Compound	Space group	Method	Formation energy [eV atom⁻¹]
monoclinic K2Ti2O3Se2	No. 12	DFT-HSE06	-2.2
K2GeSe3	P21/c	r²SCAN+rVV10	-1.0
orthorhombic Zn2OH(OH)	No. 36	DFT-r2SCAN	-1.0
monoclinic Li2Mg2HfO5	No. 12	DFT-r2SCAN	-3.0